YNiAl3 [Pnma] | r2SCAN | density of states within about 0.4 eV of the Fermi level: 0.419 states/eV per atom
Cd2Li2KRbTe4 [#21] | r2SCAN | lowest optical phonon at the zone centre (negative if imaginary): 40.69 cm⁻¹ | mean electronic relative permittivity: 5.321 | long-wavelength refractive index (mean over directions): 2.307